amorphous In2O3, O atom (bonded to 3 In; 3.97 Å from the defect) at interstitial H (charge -1; as H on metal; nearest metals In at 1.8 Å, In at 2.0 Å, In at 3.1 Å, In at 3.4 Å and In at 3.4 Å)
functional: LAK on r²SCAN geometries
remark: such values missed their lab check; a learned potential made the glass; usually not the lowest form at this charge; includes a lasting rearrangement of the glass
oxygen-17 quadrupolar coupling C_Q: 2.35 MHz

gas-phase transition state en route from MoOF4 and BH3 to the addition product MoH(BH2O)F4, step 1 of 2 on the singlet surface
functional: ωB97X-D3(BJ)
scissile B–H bond distance: 1.22 Å
Mayer bond order of the B–H bond broken in the reaction: 0.84
Mo–H separation for the bond created by the reaction: 2.50 Å
Mayer bond order (MBO) of the Mo–H bond created during the reaction: 0.15
B–O separation for the bond created by the reaction: 1.87 Å
Mayer bond order (MBO) of the B–O bond created during the reaction: 0.33

amorphous In-Ga-O with In:Ga = 3:1, In atom (bonded to 7 O; 3.97 Å from the defect) at an O vacancy holding one H (charge +1; as H on metal; the missing O was bonded to 2 In and 1 Ga; nearest metals Ga at 1.8 Å, In at 2.6 Å, In at 2.6 Å, Ga at 2.9 Å and In at 3.6 Å)
functional: r²SCAN
remark: not checked against measurements; a learned potential made the glass; without the cell's charged background, about 0.2 eV higher per unit of positive charge; with the core hole its sign may differ
initial-state In 1s core-level binding energy shift relative to the In average in the defect-free film: 0.22 eV
initial-state ΔBE(In 1s) vs. the same atom without the defect: 0.08 eV

tetragonal P42/nmc phase of ZrO2 with Y (3.12% of cation sites) and Ga (3.12% of cation sites), charge-balanced by vacancies on 1.56% of the O sublattice, cell and ions relaxed to zero stress, single Zr30YGaO63 SQS cell
functional: DFT-LDA
remark: the same calculation in r2SCAN+rVV10 missed its lab check
average low-frequency dielectric constant at constant strain: 35.9
smallest principal value of εr^S (static): 22.0
intermediate principal static dielectric constant at constant strain: 42.2
maximum principal value of the clamped static dielectric tensor (constant strain): 43.5

pristine Co(0001), ordered monolayer of the phosphonic acid C4H11O3P (R-PO(OH)2 → RPO3H* + ½ H2, R = butyl), molecules packed at 4.76 per nm², 1 to a cell
functional: r²SCAN+rVV10 on rev-vdW-DF2 geometries
remark: this kind of calculation missed its lab check; such changes were mostly too negative
Φ_coated − Φ_uncoated: -1.76 eV

YPd2Si (Pnma, #62), r²SCAN geometry, cell setting with c < b < a
functional: HSE
ρ₀λ product along a (constant mean free path approximation): 35.9 ×10⁻¹⁶ Ω m²
ρ₀λ product along b (constant mean free path approximation): 20.1 ×10⁻¹⁶ Ω m²
ρ₀λ product along c (constant mean free path approximation): 53.9 ×10⁻¹⁶ Ω m²
resistivity-mean free path product ρλ in the constant-λ approximation (from the orientationally averaged conductivity): 31.2 ×10⁻¹⁶ Ω m²

a 3-layer stack of WS2 in AbA BcB CbC stacking, sites lettered from the bottom, anions in capitals
functional: DFT-LDA
remark: not checked against measurements
interlayer distance between the facing atomic planes of layers 1 and 2 from the bottom: 2.939 Å
interlayer distance between the facing atomic planes of layers 2 and 3 from the bottom: 2.944 Å

bare Ru(0001) surface, tetrakis(tert-butoxo)hafnium adsorbed on a full inhibitor layer of aniline (bound by aniline → C6H6N* + ½ H2; 1.9 per nm²), less one molecule per cell,, 1.57 nm² surface unit cell
functional: rev-vdW-DF2//r²SCAN+rVV10
remark: not checked against measurements
E_ads of the molecule (negative = bound): -1.07 eV

amorphous indium gallium zinc oxide with an atomic ratio of In:Ga:Zn = 5:1:6, In atom (neighbours O at 2.09, 2.15, 2.15, 2.16 and 2.24 Å; nearest metal Zn at 2.99 Å; 5.34 Å from the defect) at an O vacancy (charge +1; the missing O was bonded to 3 In and 1 Zn; nearest metals Zn at 1.8 Å, In at 2.3 Å, In at 2.5 Å, In at 2.8 Å and In at 2.9 Å)
functional: HSE06 on r²SCAN geometries
remark: not checked against measurements; a learned potential made the glass; it may ionize in a larger cell; this method's Ga and In couplings were 30 to 70% too small in two measured radicals; the isotropic part lacks core polarization; this form is never the stable one in HSE06
¹¹⁵In hyperfine tensor average (Axx + Ayy + Azz)/3: 101 MHz
smallest-magnitude principal value of the ¹¹⁵In hyperfine tensor: 97.0 MHz
middle eigenvalue of the In-115 hyperfine matrix (ordered by magnitude): 98.0 MHz
A_max(¹¹⁵In) (hyperfine principal value of largest magnitude): 107 MHz

Ir(111), with a quarter layer of O in fcc hollows (2×2), intact adsorbed pyridine, coverage 0.98 per nm²
functional: r²SCAN on r²SCAN+rVV10 geometries
remark: at best metastable, as a reacted form is lower
work function after adsorption: 4.18 eV

GeSi3 (P-4m2), interstitial Ar, an ordered alloy, in the growth that favours it most, with chemical potentials relative to the elements of 0 eV for Ar
functional: r²SCAN with HSE06 band edges
remark: a lower state may be missing; not checked against measurements
ΔEf(q = 0) with the Fermi energy at the VBM: 6.14 eV
defect formation energy E^f for a mid-gap Fermi level: 6.14 eV

Si(100)-(2×1), with one NH2 and one H on each dimer, and every NH2 on the same side of the row, Cl atom (bonded to Si of the surface; accepting an H bond from N) of reacted SiH2Cl2 (split into ClH4NSi (with NH2 from the slab, with no bond to the surface) and Cl (on Si)), coverage 0.85 per nm²
functional: r²SCAN on r²SCAN+rVV10 geometries
remark: other products may be lower
ground-state q_Bader(Cl): -0.78 e
atoms-in-molecules (AIM) charge on Cl with the core vacancy present and its charge counted: -0.04 e
Bader electron gain ΔN of the adsorbate in response to core ionization (overestimates the transferred charge): 0.22